Computed values

Q: What does DFT (PBEsol) give for the Ru-Ni compound Ru₂Ni (space group Fm3̄m)?
A: The theoretical density is 10.25 g/cm3, the average nearest-neighbor distance is 2.394 Å, the a is 5.528 Å and the mean Ru-site bond distance (CN = 4) is 2.394 Å.

Task: estimate the optB88-vdW result for GeSi₂C₂Sn (space group Cm) (+1% [010] uniaxial strain).
Answer: volume per atom 16 Å³ per atom